Calculated properties

Crystal & Case & Functional & Remark & Surface distortion energy [eV] & Deformation energy of the adsorbate [eV] & E$_{int}$ between the deformed adsorbate and surface [eV] & Dispersion component of the adsorption energy from the nonlocal correlation functional [eV] \\
\hline
acetone adsorbed on 4H-SiC(0001), with one OH on each top Si atom & molecularly adsorbed at 1.02 per nm² & r2SCAN+rVV10 & an idealized termination & 0.23 & 0.01 & -0.69 & -0.25 \\